Computed values

According to DFT (r2SCAN), the (0001) surface plane of Sn2Cu6Ni (P3m1) (without spin polarization) has a specific surface energy of 1.3 J/m^2. At the DFT (r2SCAN) level, the (111) surface plane of AuCu3-type Pd3Lu shows a specific surface energy of 1.6 J/m^2.